Computed values

formula  space group  case  expt.  theory  remark  result
quicklime (CaO)  -  (110) plane strained biaxially by +1%  -  PBEsol0  -  lowest optical phonon at the zone centre (negative if imaginary) 269.3 cm⁻¹
Cu₄RbP₃  R-3m, No. 166  -  -  r2SCAN+D3(BJ)-ATM  -  density of states within about 0.2 eV of the Fermi level 0.442 states/eV per atom
arsenic selenide (As₂Se₃)  P-3m1, No. 164  (0001) plane strained biaxially by +0.8%  -  rVV10  -  energy relative to the unstrained cell 1.048 meV/atom; mean in-plane stress, positive in tension 0.843 GPa
Ti₂ZrScP₂  I4mm, No. 107  -  -  MACE-MPA-0 (machine-learned potential)  without LO-TO splitting  highest zone-center phonon frequency 327 cm⁻¹
vanadium digermanide (VGe₂)  P6₂22, No. 180  at the lattice parameters of TiGe₂  -  HSE06  doubtful; without LO-TO splitting  highest zone-center phonon frequency 235 cm⁻¹
Ru₂BaAsP  I4mm, No. 107  -  -  HSE06  -  calculated band gap 0.00 eV
Pb₅Sn₃Rh₄  P-43m, No. 215  ε_[110] = +1.2%, uniaxial  -  SevenNet-l3i5 (machine-learned potential)  without LO-TO splitting  highest zone-center phonon frequency 125 cm⁻¹
aluminum nitride (AlN)  P4₂/mnm, No. 136  under 6 GPa  AlN (P63mc) at ambient pressure: refractive index 2.15 (infrared)  HSE06+BSE  -  refractive index at 589 nm with excitons 2.130
Na2Hf2O5  C2/m  +0.75% uniaxial strain along [100]  -  r2SCAN  -  lattice constant a 12.71 Å; lattice constant b 3.842 Å; lattice constant c 6.097 Å; density 5.394 g/cm³; mean distance to the nearest neighbour 2.013 Å; shortest distance from O to its first shell of neighbours 1.875 Å
Zr₄CN₂  I4/mmm, No. 139  -  -  HSE06  -  density of states within about 0.2 eV of the Fermi level 0.386 states/eV per atom
CN  Pnnm, No. 58  ε_[010] = -1%, uniaxial  -  HSE06  -  calculated smallest direct gap 6.109 eV; energy relative to the unstrained cell 0.975 meV/atom; uniaxial stress, positive in tension -5.179 GPa
Ga₂InNSb₂  Cm, No. 8  -  -  r2SCAN-L  -  formation energy -0.03 eV per atom
Sb3Se2  R-3m  -  -  r2SCAN  -  formation energy -0.11 eV per atom
Au₂Ni  I4/mmm, No. 139  -  -  AM05  -  lowest optical phonon at the zone centre (negative if imaginary) 86.93 cm⁻¹
β-NaFeO2-type zinc germanium nitride  -  ε_[100] = +1%, uniaxial  -  r2SCAN  -  static dielectric constant 10.1
Ge₂MnSe₄  R-3m, No. 166  -  -  SOGGA  -  net magnetic moment 0.48 μB per atom
PdLiCsF₆  P312, No. 149  -  -  SevenNet-0 (machine-learned potential)  -  formation energy -2.07 eV per atom
boron monosulfide (BS)  Fm-3m, No. 225  -  -  mBEEF  doubtful: it includes the strain energy of another functional's geometry  formation energy 0.97 eV per atom
B1 tantalum carbide  -  under uniaxial strain of +3% in the [111] direction, other dimensions fixed  -  LAK  -  calculated band gap 0.00 eV
ZrCaP₂  R-3m, No. 166  -  -  MS0  doubtful: it includes the strain energy of another functional's geometry  formation energy -1.36 eV per atom
Ag2HgSiSeTe3  Cm  -  -  SG4  doubtful: the gap is so narrow that the bands may be inverted  mean electron effective mass 0.16 electron masses
zincblende magnesium telluride  -  under uniaxial strain of +2% in the [001] direction, other dimensions fixed  -  PBEsol+D3(BJ)-ATM  -  energy relative to the unstrained cell 1.918 meV/atom; uniaxial stress, positive in tension 0.946 GPa
IrNaRbCsCl₆  F-43m, No. 216  -  -  vdW-DF3-opt2  -  elastic Debye temperature 214.2 K
GaPt₂Mg₄Si  P-6m2, No. 187  -  -  PBEsol  -  resistivity at 300 K 7.7 μΩ cm